Formula  Space group  System  Functional  Remark  Isotropic hyperfine coupling constant of ¹⁷⁷Hf [MHz]  ¹⁷⁷Hf dipolar HFC A<sub>dip</sub> (A∥ = A<sub>iso</sub> + 2A_dip) [MHz]
monoclinic hafnium oxide  -  defect pair of La at the Hf position and Lu at the Hf position, charge -1, spin 1/2, about C1 symmetry, nucleus: Hf with 7 O at 2.04 to 2.22 Å, 3.03 Å from the atom with the most spin  hybrid DFT (HSE06)  this charge is never the stable one; the isotropic part lacks core polarization  -6.75  -0.34
HZO (HfZrO<sub>4</sub>)  Pc, monoclinic  defect pair of C at the O position and N at the O position, polar orthorhombic phase, Hf and Zr in alternate (001) planes, charge 0, spin 1/2, on the O site with 2 Hf and 2 Zr at a mean 2.19 Å and the O site with 2 Hf and 2 Zr at a mean 2.19 Å, about C1 symmetry, nucleus: Hf with 6 O at 2.02 to 2.26 Å and 1 N at 2.56 Å, 3.6 Å from the atom with the most spin  DD-PBE0 on HSE06 geometries  the isotropic part lacks core polarization  29.4  2.79